1. 4H-carborundum [No. 186], defect pair of a N atom occupying a C lattice site and a Ti atom occupying a Si lattice site (N$_{C}$–Ti$_{Si}$), 4H host, C-sublattice h site and Si-sublattice k site, 0 charge state, spin-1/2, near-Cs symmetry: r2SCAN on HSE06 geometries net unpaired spin on all carbon atoms combined 0.05 electrons, net unpaired spin on all nitrogen atoms combined 0.03 electrons, net unpaired spin on all silicon atoms combined 0.12 electrons, net unpaired spin on all titanium atoms combined 0.79 electrons